Calculated properties

We ran PBEsol ΔSCF on r²SCAN geometries on N at a substitutional site neighboring B at a substitutional site (N_{C}–B_{C}) in diamond (C) (charge 0, atom: N with 3 C at 1.53 Å and 1 B at 1.60 Å, part of the defect) (remark: such values missed their lab check) and found that its ΔEB(N 1s) relative to N_C (q = +1) is -1.75 eV.
We ran r2SCAN on an isolated 1.74 nm thick (110) slab of Ag (space group Fm-3m) (thickness 12 ML, temperature 300 K, current direction [1-10]) (remark: not checked against measurements) and found that its ballistic Landauer conductance per unit width at μ − EF = -0.2 eV is 20.1 G₀/nm, its ballistic Landauer conductance per unit width at μ − EF = -0.1 eV is 20.3 G₀/nm, its ballistic Landauer conductance per unit width at μ − EF = +0.1 eV is 20.6 G₀/nm and its ballistic Landauer conductance per unit width at μ − EF = +0.2 eV is 20.6 G₀/nm.
When an O self-interstitial neighboring an O self-interstitial (O_{i}–O_{i}) in alpha-quartz SiO2 (space group P3221) (charge 0, spin 1, about C1 symmetry, nucleus: Si with 4 O at 1.60 to 1.62 Å, 2.82 Å from the atom with the most spin) is calculated with r²SCAN on HSE06 geometries (remark: the isotropic part lacks core polarization), the ²⁹Si isotropic hyperfine coupling constant is -0.59 MHz and the ²⁹Si anisotropic hyperfine parameter b (with A∥ = a + 2b) is -0.49 MHz.
We ran HSE06 on O vacancy near the amorphous Al2O3/amorphous In3GaZn2O8 interface (distance to interface 1 = 6.8 Å, in a-In3GaZn2O8, nearest neighbors 1 × Ga, 1 × In, 2 × Zn) (remark: one site in one model; shallow levels aren't counted; includes a wider rearrangement of the stack; a lower structure may be missing) and found that its Fermi-level-independent charge state in the band gap of amorphous In3GaZn2O8 is 2 e.
We ran PBEsol on Al_ad on fcc Al(111) (larger 150-site slab cell, bulk-terminated surface) (remark: not checked against measurements) and found that its formation energy relative to the bulk is 0.92 eV.
When F on O's site in amorphous InGaZnO4 (at an O site originally bonded to Ga at 1.86 Å, Zn at 1.97 Å, In at 2.21 Å, Fermi level at the conduction band minimum, against ½F2 and ½O2) is calculated with HSE06 (relaxed in HSE06) (remark: a learned potential made the glass; not checked against measurements; one site in one model), the formation energy in charge state +1 is -0.62 eV.
When WRh3 (space group P63/mmc) is calculated with r²SCAN + spin-orbit coupling (remark: not checked against measurements), the AFS (sum of spin-up and spin-down) is 29.3 Å⁻², the Fermi velocity averaged over the Fermi surface is 4.12 ×10⁵ m/s and the electronic density of states at the Fermi energy, N(EF) is 0.769 states/(eV atom).
When a C atom (in C4F4; bonded to F and 2 C) of reacted hexafluorobutadiene (split into 2 × F (on Al) and C4F4 (on Al and Ni)) on bare NiAl (110) substrate (coverage 1.08 × 10¹⁴ cm⁻²) is calculated with PBEsol ΔSCF on r²SCAN+rVV10 geometries (remark: not checked against measurements; other products may be lower), the core-level C 1s binding-energy shift (relative to C bonded to 2 C and F in gaseous C4F6, after adding the adsorbate-free surface's work function) is -3.16 eV.
We ran ωB97X-D3(BJ) on gaseous SnH3Et⁺ (doublet, in loosely held pieces, cation of: ethyltrihydridotin) and found that its ZPE is 2.287 eV.
When a single F-for-O substitution in an amorphous oxide with cation composition In:Ga:Zn = 5:1:3 (O site, original bond lengths Ga–O 1.92 Å, Zn–O 2.14 Å, In–O 2.26 and 2.28 Å) is calculated with DD-PBE0 (remark: a learned potential made the glass; not checked against measurements; one site in one model), the incorporation energy of ½F2 into the O vacancy (initial charge 0, final charge +1, Fermi energy at the CBM, negative if exothermic) is -4.66 eV and the incorporation energy of ½F2 into the O vacancy (initial charge +2, final charge +1, Fermi energy at the CBM, negative if exothermic) is -4.75 eV.
We ran optB88-vdW//rev-vdW-DF2 on the reaction CH3CH2OH* → CH3CH2O* + H* on Ru(0001) (remark: not checked against measurements) and found that its reaction energy E_rxn, non-interacting separate adsorbates is -0.70 eV.
We ran rev-vdW-DF2 on CH3N(C)CH adsorbed on W(110) and found that its Bader charge on the adsorbate (net) is -1.37 e, its ΔWF on adsorption, 1.14 nm² per adsorbate is -0.62 eV and its highest harmonic wavenumber of the adsorbate is 3053 cm⁻¹.
When a Hf atom (in C6H18HfN3; bonded to 3 N, and to Si of the surface) of the adsorbed product of the step Si-H* + Hf(NMe2)4 → Si-Hf(NMe2)3* + HNMe2 on Si0.5Ge0.5(100)-(2×1), with one H on each dimer atom (coverage 0.82 per nm²) is calculated with r²SCAN ΔSCF on r²SCAN+rVV10 geometries (remark: not checked against measurements; one random arrangement of the alloy; the product may have lower forms; less sure for a transition metal in a compound), the Hf 4f7/2 CLS (reference: Hf bonded to 4 N in gas-phase TDMAHf) is -0.18 eV, the initial-state part of the Hf 4f7/2 shift (relative to Hf bonded to 4 N in gaseous Hf(NMe2)4) is 1.25 eV and the final-state (screening) part of the Hf 4f7/2 shift (relative to Hf bonded to 4 N in gaseous Hf(NMe2)4) is -1.43 eV.
When atomic O adsorbed on Sc/Si-terminated ScSi(010) (axes c < a < b) is calculated with rev-vdW-DF2 (remark: this method missed its lab check; the program warned about an electronic state), the formation energy (reference species: H2O(g), H2(g)) is -1.57 eV.
When an unsupported 6-cation-layer HfO2 (110) slab cleaved from the tetragonal P42/nmc phase (Miller indices referred to a 3.6 × 3.6 × 5.2 Å cell, 1 H2O adsorbed per 26 Å² surface cell on each side) is calculated with r²SCAN+rVV10 (remark: not checked against measurements; it may have no barrier to the lower form; sensitive to the arrangement of H; only metastable), the vacuum-level difference ΔE_vac between the two sides (absolute value) is 0.03 eV.
We ran RPBE//rev-vdW-DF2 on Al(CH3)2Cp adsorbed on Al-terminated Al3Ta(110) (remark: the same calculation in rev-vdW-DF2 missed its lab check; some starts fell apart, so it may be short-lived) and found that its formation energy (against Al(CH3)2Cp(g)) is -0.17 eV and its formation energy referenced to solid Al and gas-phase CH4 and H2 is 7.64 eV.
We ran PBEsol on LaIr3B2 (space group P6/mmm) (at the r2SCAN equilibrium geometry) and found that its Fermi velocity averaged over the Fermi surface is 5.32 ×10⁵ m/s.
When an O atom (bonded to 4 Zn; 2.41 Å from the defect) at interstitial H (charge -1; as H on metal; nearest metals Zn at 1.7 Å, In at 1.9 Å, Zn at 2.6 Å, Zn at 2.8 Å and Zn at 3.2 Å) in amorphous In-Zn-O with In:Zn = 1:3 is calculated with HSE06 on r²SCAN geometries (remark: such values missed their lab check; a learned potential made the glass; usually not the lowest form at this charge), the ¹⁷O quadrupole coupling constant (C_Q) is -1.25 MHz.
When Si on In's site next to a vacancy of O in bixbyite In2O3 (space group Ia-3) (in its lowest form at each charge) is calculated with HSE06 (remark: not checked against measurements), the change in defect formation energy at -1.5% volumetric strain under hydrostatic deformation, charge state +3, Fermi level at the VBM is -56 meV, the change in defect formation energy at +1.5% volumetric strain under hydrostatic deformation, charge state +3, Fermi level at the VBM is 33 meV, the change in defect formation energy at -2% biaxial strain in the (001) plane, most favorable orientation, charge state +3, Fermi level at the VBM is -80 meV, the change in defect formation energy at +2% biaxial strain in the (001) plane, most favorable orientation, charge state +3, Fermi level at the VBM is 18 meV, the formation enthalpy change of the defect in charge state +3 with uniaxial loading along [110] to -1% strain, preferred orientation, Fermi energy at the valence-band edge is -76 meV and the formation enthalpy change of the defect in charge state +3 with uniaxial loading along [110] to +1% strain, preferred orientation, Fermi energy at the valence-band edge is -61 meV.
When the dissociative attachment of a free electron to NbO2F (gas phase, products NbOF⁻ and O) is calculated with B2GP-PLYP-D3(BJ)//ωB97X-D3(BJ) (remark: not checked against measurements; a ground state's spin is unsure), the reaction threshold energy from thermochemistry at 0 K is 5.61 eV.
We ran DD-r²SCAN on Hf-site Co (Co_{Hf}) in HfZrO4 (space group Pc) (net spin moment: 4 μB for charge -1, 3 μB for charge -2) (remark: a real capture probably passes through an excited state; the host also self-traps holes; from an extrapolated curve; such barriers missed their lab check, and real ones can be far lower) and found that its hole capture barrier Eb (classical, CCD, initial charge state q = -2) is 0.48 eV.
When ligand exchange between [MoO3(OH)]⁻ and C6H6O yielding [MoO3(C6H5O)]⁻ and H2O in aqueous solution (ligand, in any protonation state: phenolate) is calculated with PBE0-D3(BJ)/SMD//B3LYP-D4 with no outer waters (remark: not checked against measurements, and ωB97M-V/SMD's mean absolute error on binding constants is 8.1 log units), the log K at 25 °C is -1.9.
When an O atom (bonded to 1 In and 2 Ga; 2.39 Å from the defect) at interstitial H (charge -1; as a hydroxyl; nearest metals Ga at 2.4 Å, Ga at 2.4 Å, In at 2.5 Å, In at 2.6 Å and Ga at 3.0 Å) in amorphous In-Ga oxide (In:Ga = 1:5) is calculated with r2SCAN (remark: not checked against measurements; a learned potential made the glass; metals trap two of the electrons, and in HSE06 such forms are almost never as stable as charge +1; without the cell's charged background, about 0.2 eV higher per unit of positive charge; with the core hole its sign may differ), the initial-state O 1s core-level binding energy shift relative to the O average in the defect-free film is -0.12 eV and the ΔEB(O 1s, initial state) with respect to the same site in the defect-free cell is -0.44 eV.
We ran r²SCAN on r²SCAN+rVV10 geometries on the reaction Si-N + H2 → Si-H + H-N of one molecule with one Si-N bond in Si-rich a-SiN:H with 13 at.% H (Si52N56H16 model) (one site selected for a low TS, d(Si–N) = 1.79 Å, neighbors: 2 N + 2 Si (attacked Si), 3 Si (leaving N), ∠Si–N–Si = 112°, 115° from this bond) (remark: the same calculation in r2SCAN+rVV10 missed its lab check on reaction energies; the glass is a bond-switching model; the attacked bond doesn't fully break) and found that its ΔE_rxn (vs. free molecule + empty glass, negative = favourable) is 0.76 eV.
We ran ωB97M-V//ωB97X-D3(BJ) on gaseous Pt(C2H4)(CO)3 (name: tricarbonyl(ethylene)platinum) (remark: not checked against measurements) and found that its vertical ionization potential is 8.50 eV, its adiabatic ionisation energy is 7.71 eV, its adiabatic electron affinity for forming the anion as weakly bound fragments is 0.91 eV and its vertical detachment energy of the anion (weakly bound fragments) is 1.35 eV.
When the gas-phase reaction Ir(EtCp)(cod) + NH3 → Ir(NH2)(cod) + EtCpH (cod: 1,5-cyclooctadiene) is calculated with transition-state theory on ωB97M-V (remark: not checked against measurements; the saddle lies below the separated products; a species has a lower, rearranged form; the barrier from the reactants' complex may be much higher), the log10(k_obs/s⁻¹) under pseudo-first-order conditions, 100 Pa co-reactant, 200 °C is -16.6, the log10(k_obs/s⁻¹) under pseudo-first-order conditions, 100 Pa co-reactant, 300 °C is -12.1 and the log10(k_obs/s⁻¹) under pseudo-first-order conditions, 100 Pa co-reactant, 400 °C is -10.0.
We ran rev-vdW-DF2 on RhH(PF3)3(a) → RhH(PF3)2(a) + PF3(a), RhAl(110), Al/Rh termination (remark: this method puts whole depositions too far uphill) and found that its reaction energy E_rxn, non-interacting separate adsorbates is -0.69 eV.
When the gas-phase reaction NiF2 → NiF + F is calculated with a collision-limit estimate on ωB97M-V//PBE0-D3(BJ) (remark: not checked against measurements; the program warned about an electronic state), the upper limit of log10 k∞ (k∞ in s⁻¹) at 200 °C is -36.8, the upper limit of log10 k∞ (k∞ in s⁻¹) at 300 °C is -27.4 and the upper limit of log10 k∞ (k∞ in s⁻¹) at 400 °C is -20.9.
When the reaction CO2* → CO* + O* on Ir(111) precovered with 5.8 CO per nm² (1.03 nm² cell) is calculated with r²SCAN+rVV10//rev-vdW-DF2 (remark: the same calculation in rev-vdW-DF2 missed its lab check on clean surfaces' barriers), the activation energy from the adsorbed reactant is 0.64 eV, the reverse activation barrier from the separately adsorbed products is 1.33 eV, the saddle-point energy with respect to the gaseous reactant is 0.35 eV and the ΔETS relative to the clean surface (gas-phase reference for both) is 0.19 eV.
When Pca21-phase HfO2 in which Zr fills adjacent cation planes normal to b in turn, on 75% of the cation sites (variable-cell relaxation to zero stress, Zr24Hf8O64 supercell) is calculated with HSE06 (remark: not checked against measurements), the arithmetic mean of the Voigt and Reuss bulk moduli is 213 GPa and the shear modulus (Voigt–Reuss–Hill average) is 112 GPa.
We ran scalar-relativistic r²SCAN on an isolated pair of neutral Ba and Os atoms (lowest electronic state found, classical scattering by the repulsive part of the potential, Ba striking Os at rest, by laboratory energy) (remark: not checked against measurements) and found that its elastic stopping cross section at 172 eV is 463 eV Å², its elastic stopping cross section at 517 eV is 945 eV Å², its elastic stopping cross section at 1722 eV is 1860 eV Å² and its elastic stopping cross section at 5166 eV is 3150 eV Å².
When a freestanding anatase-phase (I41/amd) TiO2 nanosheet with (112) faces and 6 cation layers (1 NH3 adsorbed on each surface per 29 Å² cell) is calculated with r²SCAN on r²SCAN+rVV10 geometries (remark: not checked against measurements; these methods wrongly put other TiO2 phases below rutile), the energy relative to bulk rutile (P42/mnm) and isolated NH3 at 0 K is 45.7 meV per cation and the bulk transformation energy from rutile (P42/mnm) to the polymorph from which the slab was cut is -42.5 meV per cation.